scalar-relativistic r2SCAN gives an isolated pair of neutral He and Cs atoms (lowest electronic state found, positive if the Cs end is positive) a dipole moment μ at an interatomic distance of 1.4 Å of 2.31 D, a dipole moment μ at an interatomic distance of 1.5 Å of 1.80 D, a dipole moment μ at an interatomic distance of 1.6 Å of 1.22 D, a dipole moment μ at an interatomic distance of 1.8 Å of 0.12 D, a dipole moment μ at an interatomic distance of 2 Å of -0.69 D and a dipole moment μ at an interatomic distance of 2.2 Å of -1.22 D.

rev-vdW-DF2 gives gaseous Ti(C5Me5)(C3H3N2)Cl2 (C3H3N2 has SMILES c1cn[n-]c1) (from the crystal with space group P21/c, 4 formula units per primitive cell) a dipole moment of 5.43 D, a mean Ti–Cl bond distance of 2.271 Å, a mean Ti–N bond distance of 2.054 Å and a mean Ti–C bond distance of 2.376 Å.